Computed values

GaAlTeO6 [P42nm] | r2SCAN | O c-axis RMS displacement at 298 K 0.058 Å | √⟨u_⊥c²⟩ of O at 298 K 0.068 Å
silver chromium dioxide (AgCrO2) [P2/c, monoclinic] | r2SCAN+U | root-mean-square displacement of oxygen atoms along a at 298 K 0.072 Å | √⟨u_b²⟩ of O at 298 K 0.072 Å | O c-axis RMS displacement at 298 K 0.072 Å
MnNbO3 [P-1, triclinic] | r2SCAN+U | root-mean-square displacement of manganese atoms along a at 298 K 0.080 Å | √⟨u_b²⟩ of Mn at 298 K 0.082 Å | Mn c-axis RMS displacement at 298 K 0.085 Å | root-mean-square displacement of niobium atoms along a at 298 K 0.059 Å | √⟨u_b²⟩ of Nb at 298 K 0.062 Å | Nb c-axis RMS displacement at 298 K 0.067 Å
PKU-5 (Al4B6O15) | r2SCAN | Al c-axis RMS displacement at 298 K 0.056 Å | √⟨u_⊥c²⟩ of Al at 298 K 0.062 Å | B c-axis RMS displacement at 298 K 0.059 Å | √⟨u_⊥c²⟩ of B at 298 K 0.072 Å | O c-axis RMS displacement at 298 K 0.062 Å | √⟨u_⊥c²⟩ of O at 298 K 0.077 Å
InMg2N4P [Pmn2_1, orthorhombic] | r2SCAN | root-mean-square displacement of phosphorus atoms along a at 298 K 0.054 Å | √⟨u_b²⟩ of P at 298 K 0.054 Å | P c-axis RMS displacement at 298 K 0.054 Å | root-mean-square displacement of nitrogen atoms along a at 298 K 0.068 Å | √⟨u_b²⟩ of N at 298 K 0.066 Å | N c-axis RMS displacement at 298 K 0.069 Å
AgFe3(SO4)2(OH)6 [R-3m] | r2SCAN+U | S c-axis RMS displacement at 298 K 0.069 Å | √⟨u_⊥c²⟩ of S at 298 K 0.087 Å | O c-axis RMS displacement at 298 K 0.105 Å | √⟨u_⊥c²⟩ of O at 298 K 0.107 Å
ordered CuGa0.5Al0.5S2 [I-4, tetragonal] | r2SCAN | S c-axis RMS displacement at 298 K 0.088 Å | √⟨u_⊥c²⟩ of S at 298 K 0.087 Å
IrSiY [Pnma, orthorhombic] | r2SCAN | root-mean-square displacement of silicon atoms along a at 298 K 0.067 Å | √⟨u_b²⟩ of Si at 298 K 0.065 Å | Si c-axis RMS displacement at 298 K 0.084 Å